Computed values

With PBEsol+DMFT, we obtain for Zr2TiGa2 [P4/mbm] a largest persistent d-electron local moment in the paramagnet of 0.712 μB, a largest instantaneous d-electron local moment of 1.724 μB and a quasiparticle mass enhancement 1/Z of 1.386.

Calculations on the (001) surface plane of Au8AgIn2 [Immm] (17.7 Å film) with DFT (r2SCAN) yield a work function of 4.58 eV.

With DFT (r2SCAN), we obtain for the neutral copper self-interstitial (Cu_{i}) in Sc4ZrCu [P4/mmm] (24-atom cell) a DOS within ~0.4 eV of EF of 1.140 states/eV per atom.

Calculations on Pt substituting for Ni (site 3 of 4) in NiFe [R3m] (6.25% Pt) with DFT (r2SCAN) yield a DOS within ~0.4 eV of EF of 0.857 states/eV per atom, an electron spin polarization in an energy window around EF of -66.86 %, a total magnetization of the cell of 56.28 μB and a largest local magnetic moment (spin contribution) of 2.945 μB.

With HISS, we obtain for a slab cut parallel to the (10-10) plane of KCoCl3 (about 12 Å thick (on the ordered crystal's own axes), with Na for the outermost K) a largest local magnetic moment (spin contribution) of 2.698 μB.

Calculations on Rb2SrZn2Se2S2 [Cm] with DFT (r2SCAN) yield an E_mix (ref. Rb2SrZn2S4 and Rb2SrZn2Se4, both C2/m) of 4.768 meV per atom.

Calculations on Ge substituting for Al in NbCo3Al2 [P4/mmm] (1 in 8) with DFT (r2SCAN) yield a lattice parameter a of 2.775 angstrom, a length of lattice vector c of 9.443 angstrom, an average of the 8 shortest interatomic distances from the doping site of 2.415 angstrom and a ΔV_atom/V_atom of -0.028 %.

With PET-OMat-S (machine-learned potential), we obtain for Pt substituting for Fe in ScFeGe [P4/nmm] (1 in 8) an energy of substitution of -1.02 eV.

With DFT (LDA), we obtain for a neutral missing vanadium atom (Va_{V}) in Ti2VO6 [P42/mnm] (36-atom cell) (remark: doubtful) a total magnetization of the cell of 0.000 μB and a largest local magnetic moment (spin contribution) of 0.000 μB.

With DFT (r2SCAN), we obtain for the (110) surface plane of Ir2Co3 [I4/mmm] (3.7 Å film) a DOS within ~0.2 eV of EF of 0.998 states/eV per atom, an electron spin polarization in an energy window around EF of -31.44 % and a largest local magnetic moment (spin contribution) of 2.134 μB.

Calculations on a 2D sheet of CoCl3 [C2/m] (1 layer) with hybrid DFT (HSE06) yield a calculated energy band gap of 3.54 eV.

With MACE-MPA-0 (machine-learned potential), we obtain for the (110) surface plane of ZrCoNiSn [F-43m] (6.6 Å film) a surface energy per unit area of 1.33 J/m^2.

With DFT (r2SCAN), we obtain for Mn substituting for Te in TeO3 [R-3c] (6.25% Mn) a lattice parameter a of 4.926 angstrom, a length of lattice vector c of 13.05 angstrom, an average of the 6 shortest interatomic distances from the doping site of 1.852 angstrom and a ΔV_atom/V_atom of -0.965 %.

With DFT-PBEsol, we obtain for a neutral missing palladium atom (v_{Pd}) (next to 2 Ge and 10 Pd) in Pd8Ge [I4/mmm] (27-atom cell) a DOS within ~0.4 eV of EF of 1.025 states/eV per atom.

With DFT-PBEsol, we obtain for a neutral Au vacancy in Nb5Au2 [I4/mmm] (35-atom cell) a DOS within ~0.4 eV of EF of 0.918 states/eV per atom.

Calculations on Ga5AlN5As [Cm] with r²SCAN+D4 yield a DOS within ~0.4 eV of EF of 0.035 states/eV per atom.